Calculated properties

We ran transition-state theory on ωB97M-V//r2SCAN+rVV10 on the reaction N-H* + GeH4 → N-GeH3* + H2 on amorphous Si<sub>3</sub>N<sub>4</sub> with 4.3×10¹⁴ cm⁻² NH<sub>2</sub> and 4.3×10¹⁴ cm⁻² NH (1.16 nm² surface unit cell, gas-phase pressure of 10 Pa) (remark: r2SCAN+rVV10 missed its lab check on sticking probabilities; its edge-sharing tetrahedra may be unusually reactive; one patch of a glass that a learned potential made; the slab has a lower form) and found that its Arrhenius activation energy of the reaction from the adsorbed state at 250 °C is 1.98 eV, its common logarithm of the forward reaction rate coefficient (per second, from the adsorbed state) at 250 °C is -7.9, its log10(k<sub>rev</sub>/s⁻¹) at 250 °C is -7.4 and its log10 of the reaction probability per surface collision at 250 °C is -19.8. When the reaction O-H* + Ru(cymene)(chd) → O-Ru(cymene)(chd·H)* (Ru(cymene)(chd) = (1,3-cyclohexadiene)(p-cymene)ruthenium) on a-SiO<sub>2</sub> slab with 4.1 surface OH per nm² (1.45 nm² surface unit cell, gas-phase pressure of 10 Pa) is calculated with transition-state theory on HSE06-D3(BJ)//r2SCAN+rVV10 (remark: r2SCAN+rVV10 missed its lab check on sticking probabilities; a lower path may exist; one patch of a glass that a learned potential made; the saddle may be that of another motion; the slab has a lower form), the Arrhenius activation energy of the reaction from the adsorbed state at 250 °C is 0.73 eV, the common logarithm of the forward reaction rate coefficient (per second, from the adsorbed state) at 250 °C is 5.0, the log10(k<sub>rev</sub>/s⁻¹) at 250 °C is 8.4 and the log10 of the forward turnover frequency in s⁻¹ at 250 °C, neglecting the reverse reaction is 2.0. We ran transition-state theory on r2SCAN+rVV10 on the reaction Hf(NMe2)4 → C8H23HfN4* + H* (by C-H scission, on the surface's metal atoms; Hf(NMe2)4 = tetrakis(dimethylamido)hafnium) on Ru(0001), with a quarter layer of O in hcp hollows (2×2) (1.01 nm² cell, gas at 10 Pa) (remark: this method missed its lab check on sticking probabilities; crowded by its periodic images; with estimated vibrations) and found that its Arrhenius activation energy of the reaction from the adsorbed state at 250 °C is 0.56 eV, its log10(A / s⁻¹) for the reaction from the adsorbed state at 250 °C is 14.4, its common logarithm of the forward reaction rate coefficient (per second, from the adsorbed state) at 250 °C is 9.1, its log10(k<sub>rev</sub>/s⁻¹) at 250 °C is 12.5 and its log10 of the reaction probability per surface collision at 250 °C is 0.0. We ran transition-state theory on r2SCAN+rVV10 on the reaction Zr(NMe2)4 → C8H23N4Zr* + H* (by C-H scission; Zr(NMe2)4 = tetrakis(dimethylamido)zirconium) at a full inhibitor layer of (dimethylamino)trimethylsilane (bound by SiMe3(NMe2) → SiC5H14N* + ½ H2; 2.0 per nm²), less one molecule per cell, on clean W(110) (1.48 nm² surface unit cell, gas-phase pressure of 10 Pa) (remark: not checked against measurements; other bonds change too; with estimated vibrations) and found that its Arrhenius activation energy of the reaction from the adsorbed state at 250 °C is 0.49 eV, its log10(A / s⁻¹) for the reaction from the adsorbed state at 250 °C is 13.1, its common logarithm of the forward reaction rate coefficient (per second, from the adsorbed state) at 250 °C is 8.3, its log10(k<sub>rev</sub>/s⁻¹) at 250 °C is 0.1 and its log10 of the reaction probability per surface collision at 250 °C is 0.0.